Within r2SCAN+U, orthorhombic cadmium vanadium oxide CdVO3 (space group Pnma, #62) (at 300 K) is found to have a median phonon group velocity (heat-carrying modes, minimum-κ direction) of 1.6 km/s and a median heat-carrier lifetime in the least thermally conductive direction of 10 ps. orthorhombic SrVO3Cl (space group Pnma, #62) (at 600 K) was studied in r2SCAN, where its median phonon group velocity (heat-carrying modes, minimum-κ direction) equals 1.9 km/s and its median heat-carrier lifetime in the least thermally conductive direction equals 1.7 ps. rhombohedral strontium palladium oxide SrPd4O8 (space group R-3m, #166) (at 300 K) was studied in r2SCAN, where its median v_g of heat-carrying phonons along the κ_max direction equals 2.2 km/s and its median τ_ph (heat carriers, highest-κ direction) equals 7.9 ps. tetragonal GdOBr (space group P4/nmm, #129) (at 600 K) was studied in r2SCAN+rVV10, where its median v_g of heat-carrying phonons along the κ_max direction equals 2.1 km/s and its median τ_ph (heat carriers, highest-κ direction) equals 3.8 ps.